Simulation summary

With BLYP, we obtain for trigonal Ba$_{3}$HfSnPbO$_{9}$ [P3m1, #156] an E$_{f}$ of -2.53 eV/atom.